DFT results

monoclinic NaV2O4 (C2/c) was studied in r2SCAN+U (remark: the magnetic order is undecided), where its maximum on-site magnetic moment equals 1.17 Bohr magnetons, its magnetisation μ_0M equals 0.42 T and its energy gain of the FM state over the most stable alternative spin configuration equals 0.0 meV per magnetic atom.

Within r2SCAN+U, monoclinic SrLaNiRuO6 (Pc) is found to have a bulk modulus K of 161 GPa.

Within r2SCAN+rVV10, hexagonal Na3Se2S (P-62m) is found to have a formation energy per atom of -1.0 eV/atom.

CuZn2AlTe4 (I-42m) was studied in r2SCAN (remark: without LO-TO splitting), where its highest phonon wavenumber at q = 0 (without LO–TO splitting) equals 303 cm⁻¹.

orthorhombic ScSi2 (170) (Cmmm) was studied in r2SCAN, where its surface energy equals 0.9 J/m².

tilasite (CaMg(AsO4)F) was studied in r2SCAN, where its maximum directional lattice thermal conductivity at 300 K from the Boltzmann transport equation with r2SCAN equals 2.79 W m⁻¹ K⁻¹.

monoclinic CaIn2F8 (C2/m) was studied in the Bethe-Salpeter equation for an X-ray absorption spectrum (on r2SCAN's bands) (remark: at one of F's 3 sites), where its F K-edge XANES first-peak cross section (BSE) equals 1.07 Mb.

Sc2BC2 (I4/mmm) was studied in anisotropic Eliashberg theory in r2SCAN, where its anisotropic Migdal–Eliashberg critical temperature T_c calculated with r²SCAN equals 0.0 K.

tetragonal KAuSe2 (P4/mbm) was studied in r2SCAN+rVV10, where its formation energy per atom equals -0.7 eV/atom.

Within r2SCAN, orthorhombic TaVB3 (Cmcm) is found to have a bulk modulus K of 304 GPa.

Within r2SCAN+rVV10, tetragonal Fe2Zn3 (I4/mmm) is found to have a net magnetization of 1.0 μB per atom.

tetragonal MnGaAl (P4/nmm) was studied in r2SCAN, where its bulk modulus K equals 108 GPa.

Within r2SCAN, monoclinic Sc6AsS3 (100) (P2_1/m) is found to have a work function of 3.1 eV.

chalcopyrite MgGeAs2 was studied in derived from first-order quasi-harmonic phonons in HSE06 (with r2SCAN's k-mesh correction), where its HSE06 thermoelastic relaxation strength Δ at 300 K equals 2.75 parts per thousand.

defect chalcopyrite CdIn2Te4 (110) (I-4) was studied in r2SCAN+rVV10, where its surface energy equals 0.5 J/m².

calcium ferrite-type CaAl2O4 (Pnma) was studied in r2SCAN0, where its optical permittivity ε_opt equals 3.14, its lowest zone-centre optical mode frequency equals 152 cm⁻¹ and its highest optical phonon frequency for q → 0 including the nonanalytic term equals 842 cm⁻¹.